Computed values

Task: estimate the r2SCAN result for magnesium iridium silicide (Mg4Ir7Si6) (Im-3m, no. 229).
Answer: real part ε1 of the complex permittivity for 633 nm light 9.5 and ε″(633 nm) 13

Q: What does r2SCAN give for V6W3Ru intermetallic (P21/m, no. 11)?
A: The Vzz at the Ru nucleus is -2.17 ×10²¹ V/m², the asymmetry parameter of the electric field gradient at Ru is 0.30, the Ru NQCC (absolute value) is 24.1 MHz and the highest pure quadrupole resonance frequency of ruthenium is 7.11 MHz.

Task: estimate the r2SCAN result for lithium technetium fluoride (Li2TcF6) (P-31m, no. 162).
Answer: shortest Tc–F bond length 1.95 Å and shortest Li–F bond length 2.00 Å

Q: What does r2SCAN+rVV10 give for Rb2BeHfSe4 (Fddd)?
A: The Vzz at the Se nucleus is 11.9 ×10²¹ V/m² and the asymmetry parameter of the electric field gradient at Se is 0.31.